Computed values

Task: estimate the PET-OMat-S (machine-learned potential) result for Fe3Co2Pt (space group P2/m).
Answer: volume per atom 12.4 A^3/atom

As measured, GeMgO3 (phase not stated) has a formation enthalpy of -1208.3 kJ/mol (298 K).
Q: What does GGA-PBEsol give for clinoenstatite-type GeMgO3?
A: The formation energy per atom is -2.22 eV per atom.

Task: estimate the GGA-PBEsol result for ordered Ga0.5Al0.5As0.5Sb0.5(11-20) surface (space group R3m) (4.2 Å thin film).
Answer: EA 3.76 eV

Q: What does GGA-PBEsol give for Cl6Cs2Te(111) surface (space group Fm-3m) (17.4 Å thin film)?
A: The ionization potential (IP) is 6.13 eV.